{"formula": "RuAl (CsCl prototype), Σ3 (111)[1-10] symmetric tilt GB, H interstitial", "case": "solute concentration at the boundary of 1 atom/0.62 nm²", "xc": "r²SCAN", "remark": "not checked against measurements", "energy of the solute at its most stable segregation site minus that at an interstitial site in bulk RuAl [eV]": -0.05}
{"formula": "the reaction CH2CHCCH2O* + O* → CHCHCCH2O* + OH* on Ru(10-15)", "xc": "optB88-vdW//rev-vdW-DF2", "remark": "the same calculation in rev-vdW-DF2 missed its lab check", "barrier height from the separately adsorbed reactants [eV]": 1.49}